HSE predicts that tetragonal Cu4 Si1 (space group I4/m) (under uniaxial strain of +2.25% in the [001] direction, other dimensions fixed) has a density of states within about 0.2 eV of the Fermi level of 0.192 states/eV per atom, an energy relative to the unstrained cell of 3.440 meV/atom and a uniaxial stress, positive in tension of 3.997 GPa. PET-MAD-S 1.6+D3(BJ) (machine-learned potential) gives tetragonal Cs1 K1 Li1 Te4 V1 (space group I-4) (remark: without LO-TO splitting) a highest zone-center phonon frequency of 325 cm-1. PBEsol+SOC gives YMn2GeSi (space group I4mm) a net magnetic moment of 0.71 μB/atom. WC predicts that trigonal Al1 As2 Ga2 P1 (space group P3m1) (+1.5% biaxial strain parallel to (0001)) has a calculated band gap of 0.82 eV. r2SCAN+SOC predicts that CaGe (space group Cmcm) (+3% biaxial strain in the (001) plane) has a volume of 25.8 Å³/atom. OFR2 predicts that HfCuGe (space group P4/nmm) has a density of states within about 0.2 eV of the Fermi level of 0.331 states/eV per atom. rigid-ion Morse (force field) gives monoclinic Gd2 O7 Si2 (space group C2/m) (+1.5% biaxial strain parallel to (100)) an energy relative to the unstrained cell of 3.691 meV/atom and a mean in-plane stress, positive in tension of 2.856 GPa. RPA@r2SCAN predicts that tetragonal B1 Na1 O4 Ti1 (space group I-4) has a formation energy of -2.73 eV/atom. r2SCAN+D3(BJ)-ATM predicts that monoclinic Cd3 Hg1 Se3 Te1 (space group Cm) has a calculated band gap of 0.48 eV. HSE12 predicts that orthorhombic Ge1 La1 Ni4 (space group Cmmm) has a density of states within about 0.4 eV of the Fermi level of 0.370 states/eV per atom. r²SCAN gives tetragonal Cd4 Co1 (space group I4/m) (+1.5% biaxial strain parallel to (001)) a calculated band gap of 0.00 eV. As measured, unstrained Co2MnGa (Fm-3m) has a saturation moment per atom of 1.02 μB. HSE predicts that Heusler Co2MnGa (space group Fm-3m) (+3% [111] uniaxial strain) has a net magnetic moment of 1.89 μB/atom. HISS gives orthorhombic Rh2 Si1 Ti1 (space group Fmmm) a calculated band gap of 0.00 eV. GGA-PBEsol predicts that TaNb3Ni2 (space group Fmm2) has a lowest optical phonon at the zone centre (negative if imaginary) of 87.53 cm⁻¹. GGA-PBEsol predicts that monoclinic Al1 As3 Ga1 In2 N1 (space group Cm) has a formation energy of -0.23 eV/atom. DFT-LDA predicts that tetragonal Ba2 K1 O1 Sb1 (space group P4/mmm) has a formation energy of -1.69 eV/atom. evGW@r2SCAN predicts that B3PAsSb (space group P3m1) (at 2 GPa) has a calculated smallest direct gap of 2.468 eV. rVV10 gives orthorhombic S1 Se1 Si1 (space group Ima2) (under 8 GPa) (remark: without LO-TO splitting) a highest zone-center phonon frequency of 578 cm-1. LAK gives trigonal Lu3 N4 Zr2 (space group P-3m1) a formation energy of -1.67 eV/atom. r²SCAN gives trigonal In4 N1 P2 Sb1 (space group P3m1) a volume of 25.1 Å³/atom. GGA-PBEsol predicts that tetragonal Nb3 Ta4 Ti1 (space group P4/mmm) (remark: without LO-TO splitting) has a highest zone-center phonon frequency of 214 cm-1. r²SCAN gives orthorhombic Co2 Mo1 W1 (space group Cmmm) a density of 12.94 g/cm³, a mean distance to the nearest neighbour of 2.616 Å, a lattice constant a of 5.274 Å, a lattice constant b of 7.342 Å, a lattice constant c of 2.636 Å and a mean distance from the W site to its 12 nearest neighbours of 2.623 Å. r²SCAN predicts that tetragonal Co1 Pt8 (space group I4/mmm) (under 15 GPa) has a lattice constant c of 3.834 Å, a mean distance to the nearest neighbour of 2.672 Å and a shortest distance from Co to its first shell of neighbours of 2.683 Å. HSE gives trigonal C4 Mo2 Si1 Ti1 (space group P3m1) a bulk modulus of 212 GPa. GGA-PBEsol predicts that tetragonal Mg1 Mo1 Ti2 (space group P4/mmm) has a bulk modulus of 97 GPa. PET-MAD-S 1.6 (machine-learned potential) gives monoclinic C3 Sc2 Y4 (space group C2/m) a bulk modulus of 47 GPa. r2SCAN0 gives trigonal Ag1 Cl6 Cs1 Sn1 (space group P312) (+4.5% shear, axes [11-20] and [1-100]) a calculated smallest direct gap of 4.348 eV. HSE gives monoclinic I4 In1 Na1 Rb2 (space group P2/m) (-1.5% biaxial strain parallel to (100)) a calculated smallest direct gap of 3.579 eV. DFT-LDA predicts that W5Cu (space group Cmmm) (remark: doubtful: it includes the strain energy of another functional's geometry) has a formation energy of 0.32 eV/atom. HSE predicts that orthorhombic Cd2 Hg2 Te5 Zn1 (space group Imm2) has a calculated smallest direct gap of 0.852 eV. HSE predicts that cubic Cu3 Te1 (space group Pm-3m) has a calculated band gap of 0.00 eV. PET-MAD-S 1.6+D3(BJ) (machine-learned potential) gives orthorhombic Al3 As1 P2 (space group Imm2) a formation energy of -0.67 eV/atom.